First-principles data

According to r2SCAN+rVV10, the etch step ClF3(g) → ClF2 (near the surface, with no covalent bond to it) + F (on 1 S), where the ClF2 is held as an anion (ClF3 breaking its Cl-F bond) on monolayer MoS2 (in-plane supercell area: 1.40 nm2) has a r(F-Cl) at the TS, bond broken of 2.02 angstrom and a lower bound for the TS imaginary mode (magnitude) of 180 1/cm.